Simulation summary

Al5NP4 (I-4)
functional: DFT-r2SCAN
remark: doubtful
conduction-band effective mass: 0.31 m₀

Cu₂Al₂S₃Te (No. 5), +2.25% equibiaxial strain in (100), other strain components zero
functional: DFT-PBEsol
remark: doubtful
mean electronic dielectric constant ε_∞: 7.938
static refractive index n(0) averaged over directions: 2.817